Calculated properties

Crystal, Space group, Functional, Remark, Heat of formation [eV/atom], expt.
monoclinic In6NP3As2, "Cm, No. 8", DFT-PBEsol, -, -0.07, -
tetragonal BaAg2In2, "P4/nmm, No. 129", PET-OMAD-S (machine-learned potential), -, -0.30, -
tetragonal In2GaAsSb2, "I-4m2, No. 119", MACE-MPA-0 (machine-learned potential), -, -0.16, -
hexagonal Zr3CN2, "P-6m2, No. 187", DFT (LDA), doubtful: it includes the strain energy of another functional's geometry, -1.66, -
Sr5N2S2, C2/m, PET-OMAD-S (machine-learned potential), -, -1.28, -
monoclinic Ta4Se3S5, "Cm, No. 8", DFT-r2SCAN, doubtful: it includes the strain energy of another functional's geometry, -1.07, -
trigonal Co3Si2Ge, "P-3m1, No. 164", MS2, doubtful: it includes the strain energy of another functional's geometry, -0.30, -
tetragonal Ti2MoAu, "P4/mmm, No. 123", DFT-PBEsol, -, -0.38, -
CaMg3La2Pt4, C222, vdW-DF-C09, doubtful: it includes the strain energy of another functional's geometry, -0.81, -
rhombohedral Ti3Cu3S8, "R-3m, No. 166", DFT-r2SCAN, -, -1.10, -
orthorhombic Sr2Al3, "Cmcm, No. 63", PET-OMAD-S (machine-learned potential), -, -0.20, -
tetragonal Al2SiS, "I-42d, No. 122", RPA@r²SCAN, -, -0.56, -
tetragonal Mg2Cd2S3Se, "P4/mmm, No. 123", DFT-HSE06, -, -1.03, -
orthorhombic Ca12Sn2SiGeO4, "Pmm2, No. 25", DFT-HSE06, -, -1.62, -
Sc3Cu2Ga9, Immm, optB88-vdW, doubtful: it includes the strain energy of another functional's geometry, -0.38, -
Rh2AgGa2, P4/mbm, DFT-HSE06, doubtful: it includes the strain energy of another functional's geometry, -0.62, -
orthorhombic Ti3Sn, "Cmcm, No. 63", DFT-HSE06, doubtful: it includes the strain energy of another functional's geometry, -0.32, -
monoclinic Sc4GeO8, "C2/m, No. 12", DFT-r2SCAN, -, -3.29, -
YAlN2, Pna21, PET-OMat-S (machine-learned potential), -, -1.46, -
monoclinic Lu4SiCCl4, "P2/m, No. 10", PBEsol+D3(BJ), -, -1.58, -
tetragonal WMo2Cr, "P4/mmm, No. 123", r²SCAN+rVV10, -, 0.12, -
rhombohedral Pb2Sn2SeTe3, "R3m, No. 160", r²SCAN+SOC, -, -0.37, -
trigonal Si2Te3 (disilicon tritelluride), "P-31m, No. 162", DFT (LDA), -, 0.01, "Si2Te3 (P-31c): formation enthalpy = -18.3 kcal/mol, or -0.159 eV/atom (mass spectrometry of vapour)"
rhombohedral In6AlAs6Sb, "R3m, No. 160", DFT-r2SCAN, -, -0.36, -
LaInZnSe3, P21/m, DFT-PBEsol, -, -1.04, -
monoclinic Ti6VMoC6N2, "Pm, No. 6", DFT-HSE06, doubtful: it includes the strain energy of another functional's geometry, -1.07, -
tetragonal Pt3In, "I4/mmm, No. 139", DFT-HSE06, doubtful: it includes the strain energy of another functional's geometry, -0.45, -
CdAl4Sb2As2Se, Pm, DFT-HSE06, doubtful: it includes the strain energy of another functional's geometry, -0.50, -
orthorhombic RuCo3Cu4Au, "Imm2, No. 44", DFT-HSE06, doubtful: it includes the strain energy of another functional's geometry, 0.09, -
orthorhombic ZnO (zinc(II) oxide), "Pbca, No. 61", optB86b-vdW, doubtful: it includes the strain energy of another functional's geometry, -1.55, "ZnO (hexagonal, P63mc): formation enthalpy = -348 kJ/mol (293 K)"
Ba2CaS3, Immm, PET-MAD-S 1.6 (machine-learned potential), -, -2.43, -
Hf3N4, C2/m, r²SCAN+rVV10, -, -1.93, -